Simulation summary

At the r2SCAN+rVV10 level, Na2Cu2WO6 [C2/m] (remark: doubtful: it includes the strain energy of another functional's geometry) shows a ΔEf of -1.7 eV per atom.

At the r2SCAN level, InAl5P6 [Cm] shows a ΔEf of -0.7 eV per atom.

According to PBE, orthorhombic AuGaPAs [Pmm2] has a ΔEf of 0.0 eV per atom.

At the PET-OMat-S (machine-learned potential) level, RhAgCu4 [Cm] shows a ΔEf of 0.1 eV per atom.

At the r2SCAN level, trigonal Hf3V3Al6C10 [P-3m1] (remark: doubtful: it includes the strain energy of another functional's geometry) shows a ΔEf of -0.5 eV per atom.

According to PBEsol, monoclinic LaLuSi2O7 [C2] has a ΔEf of -3.3 eV per atom.

At the RPBE level, cubic Ni3RhAl4 [Im-3m] (remark: doubtful: it includes the strain energy of another functional's geometry) shows a ΔEf of -0.7 eV per atom.

At the SevenNet-0+D3(BJ) (machine-learned potential) level, trigonal Cu2ScGaO4 [P-3m1] shows a ΔEf of -1.9 eV per atom.